Simulation summary

## m-hafnium(IV) oxide, vanadium incorporated on the hafnium sublattice, charge 0, spin 1/2, about C1 symmetry, nucleus: Hf with 7 O at 2.04 to 2.24 Å, 3.39 Å from the atom with the most spin
hybrid DFT (HSE06) results
remark: hardly checked against measurements for such a metal; the isotropic part lacks core polarization
isotropic ¹⁷⁷Hf hyperfine coupling a: 11.8 MHz
axial ¹⁷⁷Hf hyperfine coupling b (A∥ = a + 2b): 0.55 MHz

## HfZrO4 (hafnium zirconate) [Pc], scandium-gallium pair (Sc_Hf–Ga_Hf), polar orthorhombic phase, Hf and Zr in alternate (001) planes, charge -1, spin 1/2, about C1 symmetry, nucleus: Hf with 7 O at 2.03 to 2.31 Å, 4.7 Å from the atom with the most spin
hybrid DFT (HSE06) results
remark: this charge is never the stable one; the isotropic part lacks core polarization
isotropic ¹⁷⁷Hf hyperfine coupling a: 3.75 MHz
axial ¹⁷⁷Hf hyperfine coupling b (A∥ = a + 2b): 0.83 MHz